Calculated properties

hybrid DFT (HSE06) predicts that an O atom (bonded to 2 Al at 1.75 to 1.91 Å and 1 In at 2.21 Å; 2.5 Å from the defect's centre; 0.9 Å into the amorphous Al2O3 from the interface) at an O vacancy (charge 0; 0.1 Å into the amorphous In3GaZn2O8 from the interface) in a stack of amorphous Al2O3 on amorphous In3GaZn2O8 (remark: one small model of the interface; not converged with the cell's size) has a q_IAO(O) in the ground state of -0.87 e. CCSD(T)//ωB97X-D3(BJ) predicts that the gas-phase dissociative ionization e⁻ + BH2(vinyl) → BH(vinyl)⁺ + H + 2 e⁻ (remark: not checked against measurements) has a thermochemical threshold at 0 K of 11.38 eV. LAK predicts that SrNb4O6 (P4/mmm) (r2SCAN structure) has a product of bulk resistivity and electron mean free path for current along a, with constant mean free path of 18.4 ×10⁻¹⁶ Ω m², a ρ₀λ product along c (constant mean free path approximation) of 836 ×10⁻¹⁶ Ω m² and a resistivity times electron mean free path (same λ for all states, from the directional mean of the conductivity) of 27.3 ×10⁻¹⁶ Ω m². HSE06 + one-dimensional multiphonon theory gives the Rhᵢ defect in Si (net spin 2 μB at charge +1 and 1 μB at charge 0) (remark: from an extrapolated curve; such values missed their lab check badly, and real capture can be far faster) a hole capture cross section by direct multiphonon emission at 300 K for the defect in charge state 0 of 1.4e-14 cm², a hole capture cross section by direct multiphonon emission at 150 K for the defect in charge state 0 of 1.1e-14 cm², a hole capture cross section by direct multiphonon emission at 450 K for the defect in charge state 0 of 1.3e-14 cm², a nonradiative hole capture coefficient at 300 K, direct multiphonon emission, for a centre initially in charge state 0 of 2.1e-07 cm³/s and a thermal activation energy of σ_p near 300 K, hole capture by the defect in charge state 0 of 0.00 eV. HISS predicts that a Si dangling bond (backed by two Ge and one O) near the interface of HfO2/SiO2 on Si0.75Ge0.25(001) strained to Si (0.4 Å into the Si0.75Ge0.25 from interface 4, the lower (001) face of Si0.75Ge0.25 against SiO2, total charge 0, reaction: Si• + NH3 → Si-NH2 + H) (remark: one path at one site in one model; the bonds that change differ from those named; the end was held apart, and is no minimum; the released atom ends up bonded, not free; not checked against measurements) has an E_FS − E(DB⁰) − E(NH₃, gas) of 0.26 eV. r2SCAN-D4/SMD//B3LYP-D4 predicts that the aqueous cleavage of the Si-Si bond of Si(OSiH3)(SiH3)(OH)-SiH3 (a cluster model of silicon with oxygen) by F⁻ (3 further explicit waters, etchant at 1 mol/L, associative path) (remark: this method missed its lab check) has a ΔG(separated reactants → reactant complex) at 25 °C of 12.7 kJ mol⁻¹, a relative Gibbs energy of TS1 (Si-F formation, 25 °C, separated reactants taken as zero) of 46.1 kJ mol⁻¹, a ΔG(separated reactants → intermediate adduct) at 25 °C of 23.8 kJ mol⁻¹, a relative Gibbs free energy of transition state 2 at 25 °C (Si–Si bond cleavage and H transfer, separated reactants taken as zero) of 45.0 kJ mol⁻¹ and a free energy of the product complex with respect to the isolated reactants at 25 °C of -84.2 kJ mol⁻¹. rev-vdW-DF2 predicts that single Nb atom on free-standing monolayer 1H-TaS₂ with a single Ta vacancy (remark: not checked against measurements; the atom falls into the opening, which then holds it; a hop in from further out wasn't calculated; leaving the opening costs more) has an energy barrier for passing through the monolayer from the landing site of 0.00 eV. hybrid DFT (HSE06) gives freestanding monolayer 2H-MoTe₂ with CO at the Te site (remark: not checked against measurements) a formation energy when neutral (from graphite, O2 gas and solid Te) of 0.58 eV. r2SCAN+rVV10 gives an unsupported (111) nanosheet comprising 5 cationic layers of orthorhombic Pca21-HfO₂ (polar axis c, with 1 HCl taken up on each face per 45 Å² cell) (remark: not checked against measurements) a bulk energy of the parent phase with respect to monoclinic P21/c bulk of 44.8 meV per cation. r2SCAN on r2SCAN+rVV10 geometries gives a Si atom (bonded to C and 3 Cl, and to N of the surface) of intact adsorbed Si(nPr)Cl3 on pristine TiN (100) facet (coverage 0.86 per nm²) (remark: at best metastable, as a reacted form is lower; a bond of the surface opens) a ground-state partial charge on Si from Bader analysis of 2.76 e, a Bader charge on Si in the core-hole state, including the charge of the hole of 1.89 e and a core-hole-induced increase in the adsorbate's Bader electron count (overestimates CT) of 0.91. rev-vdW-DF2 gives the reaction Al(CH3CH(CH2)CH3)3(g) + Ni(EtCp)2(g) → NiAl(s) + 2 cyclo[C(CHCH3)CHCHCHCH](g) + 3 CH3C(CH2)CH3(g) + 5/2 H2(g) (remark: this method missed its lab check, putting depositions too far uphill) an electronic contribution to the reaction energy of 2.19 eV, a ΔG at 200 °C with each gas at 1 bar of -2.37 eV, a ΔG at 300 °C with each gas at 1 bar of -3.17 eV and a ΔG at 400 °C with each gas at 1 bar of -3.98 eV. scalar-relativistic r2SCAN predicts that a two-atom system of uncharged H and Sc in free space (lowest electronic state found) has an energy separation of the two lowest-lying electronic configurations found at an internuclear distance of 0.05 Å of 0.02 eV, an energy separation of the two lowest-lying electronic configurations found at an internuclear distance of 0.07 Å of 0.06 eV, an energy separation of the two lowest-lying electronic configurations found at an internuclear distance of 0.1 Å of 0.21 eV, an energy separation of the two lowest-lying electronic configurations found at an internuclear distance of 0.125 Å of 0.18 eV, an energy separation of the two lowest-lying electronic configurations found at an internuclear distance of 0.15 Å of 0.14 eV and an energy separation of the two lowest-lying electronic configurations found at an internuclear distance of 0.2 Å of 0.26 eV.